First-principles data

Task: estimate the G0W0@r²SCAN + r²SCAN relaxation energies result for tungsten replacing barium (WBa) in rhombohedral TiBaO3 (remark: spin-orbit coupling matters here, and is left out; less sure for a partly filled d or f shell; the host's gap is unsure; not converged with the cell's size; not checked against measurements).
Answer: (3+/2+) thermodynamic transition level above the valence band edge 2.99 eV

Q: What does r²SCAN+rVV10 give for the Al adatom on free-standing monolayer SnS (puckered) (remark: such values missed their lab check)?
A: The (2+/+) thermodynamic transition level above the valence band edge is 0.01 eV, the (2+/+) thermodynamic transition level below the conduction band edge is 1.86 eV, the (+2/+1) transition level referenced to vacuum is -4.94 eV, the (+/−) thermodynamic transition level above the valence band edge is 1.37 eV, the (+/−) thermodynamic transition level below the conduction band edge is 0.50 eV and the (+1/-1) transition level referenced to vacuum is -3.59 eV.

Task: estimate the r²SCAN with HSE06 band edges + a hydrogenic model with r²SCAN's band mass result for aluminum in an interstitial position (Al_i) in Zn3MgSe4 (P-43m) (alloy with an ordered atomic arrangement) (remark: a lower state may be missing; the guest may have taken a host atom's site; the host's gap may be too narrow).
Answer: (+/0) thermodynamic transition level above the valence band edge 2.61 eV and (+/0) thermodynamic transition level below the conduction band edge 0.03 eV

Q: What does PBEsol on r²SCAN geometries give for an extra Ge atom in amorphous AlN (mean over cells' lowest sites) (remark: not checked against measurements; a learned potential made the glass; a charge between them is left out, as it didn't stay on the guest; inside a band)?
A: The (4+/2+) thermodynamic transition level above the valence band edge is -0.09 eV.